Simulation summary

At the r2SCAN+rVV10 level, C10H8Br2Fe [P2_1] shows a valence-band separation E_v1 − E_v2 of 0.00 eV.
At the r2SCAN+rVV10 level, Ag1 Ba1 Gd1 S1 Se2 [Cmcm] shows a volume per atom of 25.9 Å³/atom.